wurtzite AlN (P63mc), Ca on Al's site next to Zn on Al's site, charge -1, spin 1/2, about Cs symmetry, nucleus: Al with 4 N at 1.86 to 1.89 Å, 1.86 Å from the atom with the most spin, mean of 2 alike; r2SCAN on HSE06 geometries; quadrupole coupling eQVzz/h of ²⁷Al: -3.87 MHz; net spin on the atom (in its Voronoi cell): -0.003 electrons
alpha-Al2O3 (R-3c), C on O's site next to interstitial Cu, charge +1, spin 1, about C1 symmetry, nucleus: Al with 5 O at 1.83 to 2.03 Å and 1 C at 2.11 Å, 2.11 Å from the atom with the most spin; PBEsol on HSE06 geometries; quadrupole coupling eQVzz/h of ²⁷Al: -4.37 MHz; net spin on the atom (in its Voronoi cell): 0.057 electrons